When n-type conduction in rhombohedral CuLuO₂ (No. 166) is calculated with r2SCAN+SOC, the Seebeck coefficient S at T = 900 K and doping concentration 1e+18 cm⁻³ is -657 uV/K, the Seebeck coefficient S at T = 900 K and doping concentration 1e+19 cm⁻³ is -460 uV/K, the Seebeck coefficient S at T = 900 K and doping concentration 1e+20 cm⁻³ is -277 uV/K and the Seebeck coefficient S at T = 900 K and doping concentration 1e+21 cm⁻³ is -144 uV/K.